Simulation summary

At the r²SCAN level, YAgSSe (R-3m, no. 166) shows a formation energy of -1.48 eV per atom.